Computed values

Mn$_{2}$SSe (space group P-6m2), external pressure of 15 GPa by GGA-PBEsol → mean Fermi velocity 2.536 10⁵ m/s, largest spin moment on one atom 2.116 μB
In$_{2}$Pb (space group Fm-3m) by GGA-PBEsol → mean Fermi velocity 7.617 10⁵ m/s, elastic constant C11 36.97 GPa, elastic constant C12 36.90 GPa, elastic constant C44 1.72 GPa, Drude plasma energy (mean over directions) 4.766 eV, resistivity times mean free path, ρλ (mean over directions) 21.77 10⁻¹⁶ Ω m²
L11 NiCu by r²SCAN → mean Fermi velocity 3.700 10⁵ m/s
Ni$_{3}$Pd (space group Cmmm) by GGA-PBE → mean Fermi velocity 2.853 10⁵ m/s, spin polarisation near the Fermi level -67.48 %, largest spin moment on one atom 0.686 μB